Calculated properties

formula; space group; case; functional; remark; result
Hf2RuRh; P4/mmm; (110) surface, 6.8 Å film; MACE-MPA-0 (machine-learned potential); -; specific surface energy 1.74 J/m^2
Zn₃Mo₂O₉; P2₁/m, No. 11; Ir atom occupying a Zn lattice site (site 2 of 3), 1 out of 6; HSE06; -; "calculated largest spacing between adjacent energy levels near the Fermi level 2.388 eV; calculated ε(lowest unoccupied) − ε(highest occupied) 2.388 eV; net μ_spin per cell 1 Bohr magnetons; largest atomic spin magnetic moment 0.774 Bohr magnetons"
Al₄NAsBiSb; Pm, No. 6; -; PET-OMAD-S (machine-learned potential); -; bulk modulus B 55 GPa
Y₆BiAs₂S₃; P-1, No. 2; neutral S vacancy defect (site 2 of 2), supercell of 36 atoms; HSE06; -; density of states within about 0.4 eV of the Fermi energy 0.302 states/eV per atom
carbon nitride imide (HC₂N₃); -; (110) surface plane, 3.9 Å thick film; r2SCAN+D3(BJ)-ATM; -; VBM depth below vacuum 6.64 eV
(110) CaHf₄Zn₅ surface; P4/mmm, No. 123; 7.0 Å thick film; PBEsol; -; specific surface energy 1.57 J/m^2
MgZnCo4S8; F-43m; neutral S vacancy (next to 3 Co and 1 Mg), 28-atom cell, from the pure elements; LDA; doubtful: it includes the strain energy of another functional's geometry; formation energy 2.77 eV
HfTiAuCu; P4mm; -; PBEsol; -; "density of states within about 0.2 eV of the Fermi energy 0.547 states/eV per atom; Fermi-surface average of vF 4.148 10⁵ m/s"
CaAg₂Zn₂; I4/mmm, No. 139; Au atom occupying an Ag lattice site, 1 out of 10; HSE06; -; density of states within about 0.4 eV of the Fermi energy 0.364 states/eV per atom
As₅Te₇I; P1, No. 1; neutral As vacancy defect (site 4 of 5), supercell size: 26 atoms, reference: pure elements; r2SCAN+rVV10; doubtful: it includes the strain energy of another functional's geometry; formation energy 1.78 eV
Zn₆S₃Se₂Te; Cm, No. 8; neutral Te antisite on the Se site (site 1 of 2), supercell of 36 atoms; HSE06; -; "calculated largest spacing between adjacent energy levels near the Fermi level 2.018 eV; calculated ε(lowest unoccupied) − ε(highest occupied) 2.018 eV"
MgIrZn; -; slab cut parallel to the (110) plane, thickness ~9 Å, In replacing the outermost Mg atoms; HISS+SOC; -; calculated energy band gap 0.00 eV
CaSnN2; R-3m; -; SevenNet-0 (machine-learned potential); -; "C44 43.99 GPa; Voigt-Reuss-Hill Poisson ratio ν_VRH 0.317; polycrystalline longitudinal sound velocity 5.814 km s⁻¹; transverse elastic wave velocity in the polycrystal 3.011 km s⁻¹; elastic-constant Debye temperature TD 422.8 K"
Ca₃ZnO₄; Cmmm, No. 65; neutral O vacancy defect (next to 5 Ca and 1 Zn), supercell size: 32 atoms, reference: pure elements; HSE06; doubtful: it includes the strain energy of another functional's geometry; formation energy 5.98 eV
V₂Ru; P-3m1, No. 164; -; HSE06; doubtful: it includes the strain energy of another functional's geometry; heat of formation -0.47 eV atom⁻¹
Ga₇AlP₈; Pm, No. 6; neutral Ga vacancy defect (site 1 of 5), supercell size: 32 atoms, reference: pure elements; PET-OMat-S+D3(BJ) (machine-learned potential); -; formation energy 4.51 eV
(010) Ba₂YS₃ surface; C2/m, No. 12; 18.9 Å thick film; PBEsol; -; specific surface energy 0.95 J/m^2
Ni₃Pd₃AgBi; Amm2, No. 38; -; WC; -; "density of states within about 0.4 eV of the Fermi energy 1.206 states/eV per atom; DOS spin polarization near EF -19.53 %; largest atomic spin magnetic moment 0.241 Bohr magnetons"
4H-SiC; P63mc; As substituting for Si (site 2 of 2), 1 in 16; r2SCAN+rVV10; -; substitutional energy 3.74 eV
Cu8In; I4/mmm; -; rev-vdW-DF2; doubtful: it includes the strain energy of another functional's geometry; heat of formation 0.03 eV atom⁻¹
KYIn₂Cl₆; R3, No. 146; Tl atom occupying an In lattice site (site 2 of 2), 1 out of 6; HSE06; -; "lattice parameter a 7.797 Å; length of lattice vector c 19.56 Å; average distance from the impurity site to the 6 nearest atoms 3.271 Å; lattice volume change on a per-atom basis 0.086 %"
Y₅Sn₃; P6₃/mcm, No. 193; -; r2SCAN+SOC; -; density of states within about 0.4 eV of the Fermi energy 0.583 states/eV per atom
tetragonal YLF; -; neutral Li antisite on the Y site, supercell of 24 atoms; r2SCAN-L; -; "net μ_spin per cell 2 Bohr magnetons; largest atomic spin magnetic moment 0.478 Bohr magnetons"
La₂YLuO₆; P2₁/c, No. 14; Hf atom occupying a Lu lattice site, 1 out of 4; PBEsol; -; substitutional energy 1.56 eV